Al8Cu3PtRu4 (space group Amm2) by PET-OMat-S (machine-learned potential) => lowest optical phonon at the zone centre (negative if imaginary) 81.81 cm⁻¹
ZrLaO2 (space group R-3m) by SevenNet-l3i5 (machine-learned potential) => lowest optical phonon at the zone centre (negative if imaginary) 72.84 cm⁻¹